DFT results

According to DFT-r2SCAN, MgHfZr (P2/m) (1 + 1 superlattice) has an average distance d_avg from Zr to the 12 nearest atoms of 3.180 Å and an average distance d_avg from Hf to the 12 nearest atoms of 3.177 Å.